Calculated properties

formula; symmetry; system; method; enthalpy of formation [eV/atom]; experiment
monoclinic Mg2In2Se5; C2; -; DFT (r2SCAN); -1.03; -
orthorhombic Ba2Fe2O5 (dibarium ferrite); Pbam; -; DFT (r2SCAN); -2.33; -
hexagonal LaRh3Ir2; P6/mmm; non-spin-polarized; DFT (r2SCAN); -0.26; -
monoclinic Li3YMo2O6; C2/m; -; r2SCAN+U; -2.42; -
tetragonal Sr3SiO3; I-42m; -; DFT (r2SCAN); -2.56; -
triclinic Bi2OCl3F; P-1; -; DFT (r2SCAN); -1.50; -
tetragonal Fe2O3 (iron sesquioxide); P42/m; -; r2SCAN+U; -1.57; Fe2O3 (hematite, R-3c): formation enthalpy = -196.5 kcal/mol, or -1.704 eV/atom (298 K)
monoclinic Pb2MgTeO6; C2/m; -; DFT (r2SCAN); -1.62; -
orthorhombic TiNiAs; Pnma; -; DFT (PBE); -0.78; -
monoclinic NaTiBr4; P21/c; -; r2SCAN+rVV10; -1.51; -
orthorhombic Sr3V2H2O5; Immm; -; DFT (r2SCAN); -2.41; -
monoclinic Mn3FeSi6; P2; -; DFT (r2SCAN); -0.11; -
SrAgP; P-6m2; -; HSEsol; -0.81; -
hexagonal Ba3Au; P6322; -; DFT (r2SCAN); -0.44; -
LiMg5Sn3; Imm2; -; DFT (PBE); -0.20; -
monoclinic B2O3 (boric oxide); C2; -; DFT (PBE); -2.38; B2O3 (phase not stated): formation enthalpy = -302 kcal/mol, or -2.619 eV/atom (298 K, crystalline)
orthorhombic K2Mg3SiP4; C222; -; DFT (r2SCAN); -0.69; -
monoclinic Sc2NiPtP2; P21/m; -; DFT (r2SCAN); -1.32; -
monoclinic Be2MnF6; C2/c; -; r2SCAN+U; -3.31; -
hexagonal CrN (chromium(III) nitride); P63/mmc; -; DFT (PBE); -0.51; CrN (rock salt (B1), Fm-3m): formation enthalpy = -28.2 kcal/mol, or -0.611 eV/atom (298 K)
monoclinic Sr2MgPoO6; P21/c; -; DFT (r2SCAN); -2.30; -
Ta2NiC; P4/nmm; -; DFT (r2SCAN); -0.45; -
MgBe13; Fm-3c; -; r2SCAN+rVV10; 0.00; -
BiXeF7; P1; -; r2SCAN+D4; -1.53; -